Simulation summary

r2SCAN+rVV10 run on FeSc7Br12 (iron scandium bromide) [R-3, rhombohedral] finished: nearest neighbours (Fe–Sc) = 2.40 Å, nearest neighbours (Sc–Br) = 2.66 Å